Computed values

Q: What does Meep, on r²SCAN+U give for triclinic Ag5CuO8 in P-1 (gap: HSE06, wavelength: 365, period: 100, width: 30, height: 150)?
A: The 365 nm extinction ratio as a wire-grid polarizer is 22.5 dB and the 365 nm transmittance as a wire-grid polarizer is 65 %.

Task: estimate the Meep, on r²SCAN+rVV10 with the gap of HSE06 result for Li3AgPb2Te4 in P3m1.
Answer: 365 nm extinction ratio as a wire-grid polarizer 42.2 dB and 365 nm transmittance as a wire-grid polarizer 63 %

Q: What does Meep, on r²SCAN+U with the gap of HSE06 give for beta-MnO2?
A: The 365 nm extinction ratio as a wire-grid polarizer is 9.5 dB and the 365 nm transmittance as a wire-grid polarizer is 82 %.

Q: What does Meep, on PBEsol give for trigonal LaAl2Si2 in P-3m1 (gap: HSE06, wavelength: 365, period: 100, width: 30, height: 150)?
A: The 365 nm extinction ratio as a wire-grid polarizer is 39.1 dB and the 365 nm transmittance as a wire-grid polarizer is 65 %.